Relaxed structures from a DFT study of these cases:
- solid Ru(C17H29)(CO)2H (C17H29 has SMILES CC(C)c1c[c-](C(C)C)c(C(C)C)c1C(C)C); molecular crystal, an ordered model of a disordered crystal
- gaseous Ru(C17H29)(CO)2H (C17H29 has SMILES CC(C)c1c[c-](C(C)C)c(C(C)C)c1C(C)C); an ordered model of a disordered crystal

They can include metastable forms, forms that only their symmetry keeps from distorting, and reference structures, such as a clean host or a free molecule. Many lattices were held, and may come from another functional.

The crystal (Ru(C17H29)(CO)2H), relaxed in rev-vdW-DF2 with the lattice free:
{"group": "C2/c", "cell": {"a": 20.269, "b": 15.895, "c": 14.074, "beta": 125.24}, "sites": [["C", "8f", 0.049, 0.1248, 0.6684], ["C", "8f", 0.0516, 0.4781, 0.1516], ["C", "8f", 0.0525, 0.3215, 0.1751], ["C", "8f", 0.0823, 0.3943, 0.1369], ["C", "8f", 0.0991, 0.2673, 0.6533], ["C", "8f", 0.1149, 0.0272, 0.4406], ["C", "8f", 0.1225, 0.1825, 0.7181], ["C", "8f", 0.1253, 0.1122, 0.4993], ["C", "8f", 0.1398, 0.1822, 0.4377], ["C", "8f", 0.1444, 0.055, 0.2056], ["C", "8f", 0.1488, 0.3761, 0.9505], ["C", "8f", 0.1513, 0.236, 0.0396], ["C", "8f", 0.1734, 0.3902, 0.2061], ["C", "8f", 0.1933, 0.1126, 0.6274], ["C", "8f", 0.1934, 0.1443, 0.7245], ["C", "8f", 0.1969, 0.3184, 0.0571], ["C", "8f", 0.2036, 0.4445, 0.6027], ["C", "8f", 0.2244, 0.3571, 0.1728], ["C", "8f", 0.225, 0.4073, 0.3281], ["H", "8f", 0.0005, 0.1585, 0.6657], ["H", "8f", 0.014, 0.3214, 0.3767], ["H", "8f", 0.0148, 0.4765, 0.3978], ["H", "8f", 0.0242, 0.1037, 0.5792], ["H", "8f", 0.0529, 0.299, 0.6589], ["H", "8f", 0.0566, 0.3862, 0.0438], ["H", "8f", 0.0646, 0.0687, 0.7232], ["H", "8f", 0.065, 0.0312, 0.3476], ["H", "8f", 0.0683, 0.1264, 0.489], ["H", "8f", 0.0694, 0.4684, 0.6213], ["H", "8f", 0.0729, 0.2598, 0.166], ["H", "8f", 0.0736, 0.2585, 0.5606], ["H", "8f", 0.0756, 0.3295, 0.2672], ["H", "8f", 0.0759, 0.4894, 0.2437], ["H", "8f", 0.0882, 0.1862, 0.3457], ["H", "8f", 0.0925, 0.248, 0.0246], ["H", "8f", 0.0932, 0.4002, 0.9373], ["H", "8f", 0.1012, 0.0233, 0.9803], ["H", "8f", 0.1312, 0.3412, 0.8714], ["H", "8f", 0.1398, 0.2014, 0.9635], ["H", "8f", 0.1436, 0.1964, 0.8083], ["H", "8f", 0.1481, 0.244, 0.4786], ["H", "8f", 0.1515, 0.3096, 0.6911], ["H", "8f", 0.1699, 0.0093, 0.447], ["H", "8f", 0.1856, 0.4303, 0.9586], ["H", "8f", 0.1864, 0.1944, 0.1158], ["H", "8f", 0.1944, 0.169, 0.4407], ["H", "8f", 0.2047, 0.4311, 0.3798], ["H", "8f", 0.2398, 0.4327, 0.7945], ["H", "8f", 0.2479, 0.1989, 0.9363], ["O", "8f", 0.0854, 0.0945, 0.1682], ["O", "8f", 0.165, 0.4053, 0.5164], ["Ru", "8f", 0.2381, 0.0069, 0.7609]]}

A free molecule (19 C, 30 H, 2 O and 1 Ru atoms), relaxed in rev-vdW-DF2:
52
pbc="F F F"
H 1.253 -3.21 1.838
H 2.692 -2.691 0.934
H 2.015 -4.311 0.654
H 0.927 -2.475 -2.441
H 1.724 -3.951 -1.831
H 2.51 -2.364 -1.639
H 2.076 2.543 2.115
H 3.131 3.494 1.03
H 3.325 1.73 1.147
H 1.615 2.336 -2.209
H 3.093 1.711 -1.442
H 2.784 3.466 -1.474
H -1.373 -2.735 -2.052
H -1.667 -1.114 -2.725
H -3.038 -2.183 -2.331
H -2.808 -1.854 1.404
H -1.9 -3.139 0.582
H -3.556 -2.76 0.063
H -2.196 2.424 1.61
H -2.643 3.625 0.371
H -0.954 3.476 0.901
H -2.275 3.155 -2.074
H -1.252 1.787 -2.585
H -0.526 3.19 -1.766
H -0.074 -3.298 -0.261
H 0.855 3.197 0.052
H -2.873 -0.483 -0.604
H -2.614 1.322 -0.517
H 2.535 -0.373 0.221
H 1.394 -0.332 2.75
O -1.113 -2.198 3.692
O -0.504 2.064 3.897
C -0.672 -1.382 2.981
C -0.299 1.228 3.107
C 1.753 -3.262 0.861
C 1.539 -2.885 -1.624
C 2.583 2.545 1.14
C 2.307 2.479 -1.366
C -2.038 -1.86 -2.005
C -2.614 -2.318 0.427
C -1.867 2.905 0.678
C -1.409 2.535 -1.793
C 0.856 -2.709 -0.254
C 1.583 2.373 -0.009
C -2.107 -1.277 -0.58
C -1.658 1.864 -0.429
C 1.466 -0.214 0.09
C 0.497 -1.252 -0.064
C 0.828 1.063 0.048
C -0.797 -0.605 -0.222
C -0.593 0.822 -0.153
Ru 0.077 -0.1 1.855

A free molecule (19 C, 30 H, 2 O and 1 Ru atoms), relaxed in rev-vdW-DF2:
52
pbc="F F F"
H -2.312 -0.185 3.292
H -3.421 0.731 2.234
H -2.895 1.433 3.776
H -0.874 3.385 1.261
H -2.112 3.507 2.537
H -2.528 2.804 0.952
H -1.386 -3.444 -1.16
H -2.462 -3.178 -2.56
H -2.88 -2.496 -0.972
H -1.638 0.443 -3.097
H -3.066 -0.207 -2.258
H -2.501 -0.969 -3.765
H 3.405 0.328 0.818
H 2.665 0.161 2.424
H 3.611 1.62 2.019
H 2.579 3.479 0.636
H 1.036 3.209 -0.217
H 2.503 2.343 -0.727
H 2.541 -2.235 -0.907
H 3.091 -1.702 -2.515
H 1.443 -2.328 -2.296
H 0.743 -0.017 -3.458
H 2.426 0.551 -3.438
H 1.151 1.509 -2.639
H -0.568 1.59 2.993
H -0.425 -1.729 -2.655
H 1.185 2.067 2.033
H 2.613 0.214 -1.036
H -2.634 -0.422 0.366
H -0.013 -1.257 2.83
O 2.65 -2.868 1.786
O -1.511 -3.999 1.776
C 1.639 -2.323 1.568
C -0.905 -3.024 1.56
C -2.566 0.82 2.924
C -1.737 2.876 1.716
C -2.042 -2.714 -1.654
C -2.168 -0.484 -2.834
C 2.898 0.879 1.625
C 1.951 2.717 0.148
C 2.231 -1.722 -1.827
C 1.503 0.486 -2.841
C -1.365 1.476 2.237
C -1.274 -1.438 -2.018
C 1.623 1.584 1.141
C 1.769 -0.287 -1.535
C -1.574 -0.202 0.25
C -0.814 0.655 1.097
C -0.736 -0.696 -0.816
C 0.541 0.672 0.596
C 0.579 -0.163 -0.602
Ru 0.032 -1.446 1.23
